Crystal & Space group & Method & Result \\
\hline
trigonal LiRaFeF6 & No. 149 & HSE06 & calculated bandgap energy 5.37 eV \\
monoclinic Ti2Cr3Si4 & No. 14 & r²SCAN & D(EF) 0.38 per eV per atom \\